First-principles data

We ran rev-vdW-DF2 on Sb4Te3 in R-3m ((0001) in-plane biaxial strain of -2.25%) and found that its E_strain is 7.487 meV/atom and its direction-averaged in-plane stress σip (positive for tension) is -1.672 GPa.
We ran PBEsol on FrAgSnCl2F4 in C2 ((001) in-plane biaxial strain of +1.6%) and found that its E_strain is 1.126 meV/atom and its direction-averaged in-plane stress σip (positive for tension) is 0.422 GPa.